DFT results

We ran DD-PBE0 on HSE06 geometries on a nearest-neighbor B_Si–Pt_Si pair in c-Si (charge 0, spin 1/2, about C3v symmetry, nucleus: Si with 1 B at 2.07 Å and 3 Si at 2.38 to 2.40 Å, 2.07 Å from the atom with the most spin, mean of 3 alike) (remark: rough, as it's sensitive to the k-mesh; the isotropic part lacks core polarization) and found that its isotropic hyperfine constant a(²⁹Si) is 10.6 MHz and its A_dip(²⁹Si) (A∥ = A_iso + 2A_dip) is 0.46 MHz.
When Co_Si in 4H-SiC in P63mc (4H polytype, charge -2, spin 3/2, on the hexagonal site of Si, about C3v symmetry, nucleus: Si with 4 C at 1.82 to 1.91 Å, 3.07 Å from the atom with the most spin, mean of 6 alike) is calculated with PBEsol on HSE06 geometries (remark: the isotropic part lacks core polarization), the isotropic hyperfine constant a(²⁹Si) is -3.59 MHz and the A_dip(²⁹Si) (A∥ = A_iso + 2A_dip) is -0.32 MHz.
When a nearest-neighbor B_Si–P_Si pair in β-Si3N4 in P63/m (charge +1, spin 1/2, about C1 symmetry, nucleus: Si with 4 N at 1.72 to 1.82 Å, 1.82 Å from the atom with the most spin) is calculated with HSE (remark: the isotropic part lacks core polarization), the isotropic hyperfine constant a(²⁹Si) is 26.7 MHz and the A_dip(²⁹Si) (A∥ = A_iso + 2A_dip) is 0.29 MHz.
When v_O in α-quartz SiO2 (charge -1, spin 1/2, about C1 symmetry, nucleus: Si with 3 O at 1.66 to 1.70 Å and 1 Si at 2.43 Å, 2.43 Å from the atom with the most spin) is calculated with DD-PBE0 on HSE06 geometries (remark: a lower, rearranged state exists; the isotropic part lacks core polarization), the isotropic hyperfine constant a(²⁹Si) is -614 MHz and the A_dip(²⁹Si) (A∥ = A_iso + 2A_dip) is -27.8 MHz.